DFT results

HfNbGaC(10-10) surface in P-3m1, No. 164, top layer Ga (out of HfNbGa), then HfNb (out of HfNbGa) and 2 C
functional: r2SCAN meta-GGA
tensile surface stress τ averaged over in-plane directions: 1.6 N/m

Ca(H₂SO₄)₂(HSO₄)₂(0 0 1) surface in P-1, No. 2, top layer HO, then O
functional: r²SCAN+rVV10
tensile surface stress τ averaged over in-plane directions: 0.1 N/m

Sr₄Ca₅(1 1 0) surface in I4/mmm, No. 139, top layer Sr₂Ca, then 3 Ca
functional: r2SCAN meta-GGA
tensile surface stress τ averaged over in-plane directions: 0.1 N/m

MnPdSb₄(1 0 1) surface in P2/m, No. 10, top layer Sb, then Sb and MnPd
functional: r2SCAN meta-GGA
tensile surface stress τ averaged over in-plane directions: 0.5 N/m

LaPt₂Sb₂(1 0 0) surface in P2₁/m, No. 11, top layer Sb, then LaPtSb
functional: r2SCAN meta-GGA
tensile surface stress τ averaged over in-plane directions: 1.8 N/m

CsAgF3 in I4/mcm, (110) surface, ending in half a plane of Cs over F
functional: r2SCAN meta-GGA
tensile surface stress τ averaged over in-plane directions: 0.4 N/m

TmNiBi in F-43m, (110) surface, ending in TmNiBi over TmNiBi
functional: r2SCAN meta-GGA
remark: 4f levels left out
tensile surface stress τ averaged over in-plane directions: 1.1 N/m

La₃Ni₄Ge₄(1 0 0) surface in Immm, No. 71, top layer La₃Ni₄Ge₄, then La₃Ni₄Ge₄
functional: r2SCAN meta-GGA
tensile surface stress τ averaged over in-plane directions: 1.1 N/m

SrHg₃(0001) surface in P6₃/mmc, No. 194, top layer SrHg₃, then SrHg₃
functional: r2SCAN meta-GGA
tensile surface stress τ averaged over in-plane directions: 1.1 N/m

Sr₂Pt₂Cd(0 1 1) surface in Immm, No. 71, top layer a half layer of Cd, then Pt
functional: r2SCAN meta-GGA
tensile surface stress τ averaged over in-plane directions: 0.6 N/m

Li₂AuSn₂(1 0 1) surface in I4₁/amd, No. 141, top layer Sn, then Li
functional: r2SCAN meta-GGA
tensile surface stress τ averaged over in-plane directions: 0.3 N/m

Mn3Pd7 in C2/m, (100) surface, ending in Pd over Mn
functional: r2SCAN meta-GGA
tensile surface stress τ averaged over in-plane directions: 1.3 N/m

Ag2PdO2 in Immm, (001) surface, ending in AgO over Pd
functional: r2SCAN meta-GGA
tensile surface stress τ averaged over in-plane directions: 1.6 N/m

PrCuSn₂(1 3 1) surface in Cmcm, No. 63, top layer Cu, then Sn
functional: r2SCAN meta-GGA
tensile surface stress τ averaged over in-plane directions: 1.7 N/m

Hf2Ti2N3 in C2/m, (001) surface, ending in Ti over N
functional: r2SCAN meta-GGA
tensile surface stress τ averaged over in-plane directions: 2.2 N/m

SrNiSi₃(1 0 0) surface in I4mm, No. 107, top layer SrNiSi₃, then SrNiSi₃
functional: r2SCAN meta-GGA
tensile surface stress τ averaged over in-plane directions: 1.4 N/m

La2Co2Ga2C in C2/m, (001) surface, ending in La over Ga
functional: r2SCAN meta-GGA
tensile surface stress τ averaged over in-plane directions: 1.0 N/m

Chevrel-phase Mo₃Se₄(10-11) surface, top layer Se, then Se and Mo
functional: r2SCAN meta-GGA
tensile surface stress τ averaged over in-plane directions: 0.1 N/m

rock-salt AgF in Fm-3m, (311) surface, ending in half a plane of Ag over F
functional: r2SCAN meta-GGA
tensile surface stress τ averaged over in-plane directions: 0.3 N/m

LaScGe in I4/mmm, (001) surface, ending in La over Ge
functional: r2SCAN meta-GGA
tensile surface stress τ averaged over in-plane directions: 1.4 N/m

Ag₃SnSe₂S₂(0 0 1) surface in C2, No. 5, top layer a half layer of Ag, then Se
functional: r²SCAN+rVV10
tensile surface stress τ averaged over in-plane directions: 0.2 N/m

YCo₄B₄(1 0 1) surface in P4₂/nmc, No. 137, top layer a half layer of Y₂B₂, then Co, Co₂B₃, Co, Co, Co₂B₃, Co, Y₂B₂ and Co
functional: r2SCAN meta-GGA
tensile surface stress τ averaged over in-plane directions: 3.6 N/m

CrSnO₄(0 1 0) surface in P2₁/c, No. 14, top layer O, then O and CrSn
functional: r2SCAN meta-GGA
tensile surface stress τ averaged over in-plane directions: 1.7 N/m

TmSb in Fm-3m, (110) surface, ending in half a plane of TmSb over TmSb
functional: r²SCAN+rVV10
tensile surface stress τ averaged over in-plane directions: 0.7 N/m

KYO2 in R-3m, (0001) surface, ending in half a plane of K over O
functional: r2SCAN meta-GGA
remark: The ionisation energy lies outside the usual range, so it may be wrong
tensile surface stress τ averaged over in-plane directions: -0.1 N/m

Zr5CN4 in R-3m, (0001) surface, ending in half a plane of Zr over N, Zr, N and Zr
functional: r2SCAN meta-GGA
tensile surface stress τ averaged over in-plane directions: 0.7 N/m

D022 TaNi₃(1 1 2) surface, top layer TaNi₃, then TaNi₃
functional: r2SCAN meta-GGA
tensile surface stress τ averaged over in-plane directions: 3.3 N/m

NaCdSb(0 0 1) surface in Pnma, No. 62, top layer Na, then Sb
functional: r²SCAN+rVV10
tensile surface stress τ averaged over in-plane directions: 0.2 N/m

ScRuP in P-62m, (10-10) surface, ending in Sc over P
functional: r2SCAN meta-GGA
tensile surface stress τ averaged over in-plane directions: 3.0 N/m

TaNi₄Pd(1 1 0) surface in F-43m, No. 216, top layer a half layer of Ni, then TaNi₂Pd
functional: r2SCAN meta-GGA
tensile surface stress τ averaged over in-plane directions: 2.1 N/m

LaPdGa6 in P4/mmm, (102) surface, ending in Ga over Ga and Ga
functional: r2SCAN meta-GGA
tensile surface stress τ averaged over in-plane directions: 1.2 N/m

monoclinic tungsten(IV) oxide(0 1 0) surface, top layer O, then O and W
functional: r²SCAN+U
tensile surface stress τ averaged over in-plane directions: 0.7 N/m